Task: estimate the optB86b-vdW result for a TiRhCuSn(110) slab (F-43m) (8.8 Å thick film).
Answer: work function φ 4.53 eV

Q: What does r²SCAN give for Pt7Cu2 (P-31m)?
A: The average DOS within approximately ±0.4 eV of the Fermi level is 1.052 states/eV per atom, the modulus of rigidity (Hill average) is 79.43 GPa, the Hill-averaged Young's modulus is 215.3 GPa, the C11 is 397.3 GPa, the C12 is 189.9 GPa and the C13 is 173.7 GPa.